DFT results

| formula | method | remark | formation energy (reference phases: Hf(s), HBr(g), NH3(g), H2(g)) [eV] |
|---|---|---|---|
| Hf/N-terminated HfN(100) with adsorbed Hf(HBr)(NH)Br3 | rev-vdW-DF2 | this method missed its lab check; the program warned about an electronic state | -9.54 |